Simulation summary

Within rev-vdW-DF2, an ordered monolayer of the silanetriol C10H7F17O3Si (O-H* + R-Si(OH)3 → O-Si(OH)2R* + H2O, R = 1H,1H,2H,2H-perfluorodecyl) on hydroxylated m-ZrO$_{2}$ (-111) facet with 4.5 bridging OH groups per nm² (2.25 molecules/nm², 1 per cell) (remark: this kind of calculation missed its lab check; such tilts were far too large; the silanes aren't cross-linked; protons moved, so the layer isn't quite the equation's product; includes a rearrangement of the surface) is found to have a cant angle of the chains from the surface normal of 54 deg.
Within HSE06 on r2SCAN+rVV10 geometries, tetragonal (P42/nmc) HfO2 with Ti on 12.5% of the cation sites (clamped to the polar phase's (001) plane at +2% biaxial strain, in its own lowest orientation, one quasi-random Hf28Ti4O64 cell) (remark: not checked against measurements; the tetragonal cell is distorted, and is tetragonal only on average) is found to have a highest occupied state relative to that of the polar Pca2_1 film (anion alignment) of -0.07 eV and a conduction band minimum relative to that of the polar Pca21 film (aligned at the anions) of 0.31 eV.
Si-Si cleavage by HF$_{2}$⁻(aq) in SiGeSn modeled as the Si(SiH$_{3}$)(SnH$_{3}$)(OH)-SiH$_{3}$ cluster (microsolvated by 3 extra waters, 1 mol/L etchant, associative route) was studied in PBE0-D3(BJ)/SMD//B3LYP-D4 (remark: this method missed its lab check; the change with temperature is unreliable), where its log10 k (Eyring, per bond, k in s⁻¹, 80 °C, 1 M etchant) equals 0.0.
Within r2SCAN molecular dynamics, one impact of a neutral 50 eV Ar atom on adsorbate-free Si$_{0.5}$Ge$_{0.5}$(100) with p(2×2) dimer buckling (perpendicular impact, aimed 0.68 Å laterally from a Ge atom lying 4.4 Å beneath the top and 1.25 Å from a Si atom 5.8 Å beneath the top, 0 K slab) (remark: the slab is thin for this impact; one trajectory, not a mean) is found to have a final KE of the retained atoms (t = 549 fs) of 4.60 eV, a net potential energy gained by the end of the 549 fs simulation of 16.59 eV and an E$_{diss}$ (damping into the surrounding solid, end of the 549 fs run) of 18.43 eV.
An O atom (bonded to 2 Ga at 1.79 to 1.80 Å) in In-Ga-O in the amorphous phase (In:Ga at. ratio 1:5) (defect-free quenched configuration #3) was studied in r2SCAN with semicore states (remark: such values missed their lab check; a learned potential made the glass), where its ¹⁷O quadrupolar coupling constant C_Q equals -6.98 MHz.
A Zn atom (neighbours O at 1.96, 2.03 and 2.03 Å; H at 1.68 Å; nearest metal Zn at 2.87 Å; 1.68 Å from the defect) at two interstitial H from a split H2 (charge 0; as one H on metal and a hydroxyl; the metals nearest to either H are Zn at 1.7 Å, Zn at 1.8 Å, In at 2.7 Å, Zn at 2.7 Å and Zn at 2.7 Å) in In-Ga-Zn oxide (amorphous, 5:1:6 metal atomic ratio) was studied in r2SCAN (remark: such values missed their lab check; a learned potential made the glass), where its ⁶⁷Zn quadrupolar coupling constant C_Q equals 13.8 MHz and its electric-field-gradient (EFG) asymmetry η equals 0.85.
Be on Ru's site in amorphous Ru72B28 (mean over sites) was studied in RPBE on r2SCAN geometries (remark: not checked against measurements; a learned potential made the glass; sites were chosen for an easy hop of the host's atom), where its dopant–vacancy pair binding energy, adjacent Ru vacancy, positive if attractive equals -0.20 eV and its energy barrier for hopping into an adjacent Ru vacancy equals 0.47 eV.
NF$_{3}$ adsorbed on chlorinated m-HfO$_{2}$(-111) (2.3 nm⁻² terminal Cl, 6.9 nm⁻² bridging Cl) (molecular adsorption, coverage 0.76 nm⁻²) was studied in ωB97M-V//r2SCAN+rVV10 (remark: not checked against measurements), where its adsorbate binding energy E$_{b}$ (more negative = stronger binding) equals -0.22 eV.
The (B$_\text{Si}$–B$_\text{C}$) defect complex in 3C-silicon carbide in F-43m (3C polytype, charge +1, spin 1/2, about Cs symmetry, nucleus: Si with 3 C at 1.87 to 1.90 Å and 1 B at 1.93 Å, 1.93 Å from the atom with the most spin) was studied in PBEsol on HSE06 geometries (remark: probably depends on the cell's size; the isotropic part lacks core polarization), where its ²⁹Si Fermi contact term equals 10.1 MHz and its ²⁹Si anisotropic HFCC A$_{aniso}$ (A∥ = A$_{iso}$ + 2A_aniso) equals 0.51 MHz.
Zr on Al's site next to a vacancy of N in wurtzite AlN in P63mc (charge -1, spin 1/2, about Cs symmetry, nucleus: Zr with 4 N at 2.12 to 2.86 Å, part of the defect and with the most spin) was studied in DD-PBE0 on HSE06 geometries (remark: hardly checked against measurements for such a metal; the orbital term is left out, and may be large; the isotropic part lacks core polarization), where its b(⁹¹Zr) (axial hf coupling, A∥ = a + 2b) equals -30.4 MHz.
Within LAK ΔSCF on r2SCAN geometries, a Zn atom (with a share of the trapped electrons; neighbours O at 1.94, 1.94 and 2.29 Å; nearest metal In at 2.72 Å; 2.82 Å from the defect) at an O vacancy holding one H (charge -1; as H on metal; the missing O was bonded to 4 In; nearest metals In at 1.7 Å, In at 2.4 Å, In at 2.5 Å, In at 2.5 Å and Zn at 2.8 Å) in In-Zn-O in the amorphous phase (In:Zn at. ratio 2:1) (remark: not checked against measurements; a learned potential made the glass; it may ionize in a larger cell; metals trap two of the electrons, and in HSE06 such forms are almost never as stable as charge +1; includes a lasting rearrangement of the glass; without the cell's charged background, about 0.2 eV higher per unit of positive charge) is found to have a XPS chemical shift ΔE$_{b}$ of the Zn 2p level relative to its mean in the defect-free film of 0.26 eV.
Within HISS, near-interface oxygen vacancy in a-La$_{2}$O$_{3}$/a-SiO$_{2}$ (1.2 Å into the amorphous SiO2 from interface 1, total charge 0, reaction: Si-Si + HF → Si-F + H-Si) (remark: one path at one site in one model; may include a change elsewhere in the stack; not checked against measurements) is found to have an E$_{IS}$ − E(site⁰) − E(HF, gas) of -0.40 eV and a transition-state energy relative to the isolated neutral site and gas-phase HF of 1.31 eV.
Within PBEsol ΔSCF on r2SCAN+rVV10 geometries, a C atom (bonded to H and 2 C, and to Mo of the surface; C-C 1.48 to 1.50 Å, C-surface Mo 2.15 Å) of intact adsorbed Mo(C6H6)2 on bare Mo(110) (coverage 0.89 per nm²) (remark: not checked against measurements; partly dissociated, with a bond stretched by over 18%) is found to have a core-level C 1s binding-energy shift (relative to C bonded to H, 2 C and Mo in gaseous Mo(C6H6)2, after adding the adsorbate-free surface's work function) of -1.64 eV.
the elementary step CCF* + * → CF* + C* on Ir(100) was studied in rev-vdW-DF2, where its carbon–carbon distance in the transition structure (bond being broken) equals 1.92 Å, its imaginary frequency of the transition state (magnitude, rigid slab) equals 370 cm-1, its total net Bader charge of the adsorbed species in the TS geometry equals -0.67 e and its ΔZPE‡ (forward) equals -0.06 eV.
Within rev-vdW-DF2, the reaction SiH2I2* → SiH2I* + I* on Si-terminated PtSi(011) (axes b < a < c) precovered with 6.3 I per nm² (1.58 nm² cell) (remark: not checked against measurements; the surface itself rearranges) is found to have a ΔE$_{rxn}$ (species adsorbed separately) of 0.91 eV.
Within PBEsol on r2SCAN+rVV10 geometries, a zero-bias MIM junction of FE Hf$_{0.5}$Zr$_{0.5}$O$_{2}$(111) (Pca2_1) with Ru(0001) on both sides (6 cation planes thick, ordered alloy, hcp Ru strained to fit the film, abrupt single-domain model, polarization counted from cubic fluorite, with Zr in place of all the outermost cations at its top interface, polarized toward the top interface) (remark: the same calculation in HSE06 missed its lab check) is found to have an n-type SBH (polarization away from the interface) of 1.56 eV, an n-type Schottky barrier with polarisation pointing towards the interface of 1.82 eV, a hole injection barrier at the electrode from which the polarization points away of 2.45 eV and a hole barrier height for polarization directed toward the interface of 2.19 eV.
Within r2SCAN+rVV10, a 5-atom Nb cluster on bare α-Al2O3(0001) (lowest form found, unreacted with the surface) (remark: this method missed its lab check; the flat form isn't level) is found to have an energy gain per atom on clustering of isolated adatoms (positive if clustering is favorable) of 1.64 eV, an adatom detachment energy (one atom, final state an isolated adatom) of 2.30 eV, a formation energy per atom relative to the bulk metal of 1.95 eV, an average energy per atom needed to remove all atoms of the cluster from the surface to vacuum as free atoms of 4.81 eV and a splitting energy into 3-atom + 2-atom adsorbed clusters of 2.94 eV.
The reaction NiCl2(NH3)2* + 2 H* (on O) → Ni vacancy holding 2 H + NiCl2(NH3)2(g) at a top Ni atom (originally bonded to 5 O) on clean (100) surface of NiO (1.38 nm² surface cell) was studied in r2SCAN+rVV10 (remark: not checked against measurements; another spin state is close in energy), where its energy to desorb the etch product equals 2.60 eV.
The (O$_\text{i}$–Ge$_\text{Y}$) defect complex in bixbyite yttria (charge +2, spin 1/2, on the Y site with 6 O at a mean 2.28 Å, about C1 symmetry, nucleus: Y with 6 O at 2.21 to 2.41 Å, 2.33 Å from the atom with the most spin) was studied in PBEsol on HSE06 geometries, where its spin density integrated over the atom's Voronoi cell equals -0.006 electrons.
Within PBEsol on r2SCAN geometries, the point defect Os$_\text{i}$ in rhodium silicide in Pnma (remark: not checked against measurements; it pushes an atom of Rh off its site) is found to have an E$_{sol}$(Os) vs. bulk Os of 3.72 eV.
Within rev-vdW-DF2, Fe_Mo+V_Te defect complex in free-standing 2H-MoTe$_{2}$ single layer (remark: a lower bound, as the guest's own compounds aren't counted; not checked against measurements) is found to have a formation energy of the neutral defect under Mo-rich conditions, with μ_Fe referenced to bcc Fe of 3.18 eV and a formation energy of the neutral defect under Te-rich conditions, with μ_Fe referenced to bcc Fe of 2.91 eV.
Within HSE06, the (V$_\text{Ga}$–Sc$_\text{Ga}$) defect complex in wurtzite gallium nitride in P6$_{3}$mc (minimum-energy configuration at every charge state) (remark: the spin is unsure; not checked against measurements) is found to have a V$_{rel}$ (q = 0) of 9.1 Å^3, a formation energy sensitivity to equibiaxial tensile strain in the (001) plane for the defect with charge 0, ∂E$_{form}$/∂ε of -222 meV/%, a minimum ∂E$_{form}$/∂ε over orientations, uniaxial tension along [100] with lateral relaxation, charge state 0 of -77 meV/% and a rate of change of the formation energy with uniaxial-stress tensile strain along [100], q = 0, highest value over orientations of -75 meV/%.
Within HISS, a regular As-As bond with an added O atom near the Al$_{2}$O$_{3}$/As-terminated GaAs(001) interface (1.0 Å into the GaAs from its upper (001) interface with Al$_{2}$O$_{3}$, arsenic-terminated (interface 1)) (remark: one site in one model; the passivant doesn't stay bonded at the defect; the defect moves or rebonds away from this site; includes a wider rearrangement of the stack; the same calculation in HSE06 missed its lab check) is found to have an ε(0/-2) − E$_{VBM}$, GaAs of 0.85 eV.
Within HSE06, the point defect Re$_\text{Si}$ in alpha-quartz silica (charge +1, spin 1, about C2 symmetry, nucleus: Si with 4 O at 1.60 to 1.66 Å, 3.21 Å from the atom with the most spin, mean of 2 alike) (remark: the isotropic part lacks core polarization) is found to have a ²⁹Si Fermi contact term of -10.8 MHz and a ²⁹Si anisotropic HFCC A$_{aniso}$ (A∥ = A$_{iso}$ + 2A_aniso) of -1.24 MHz.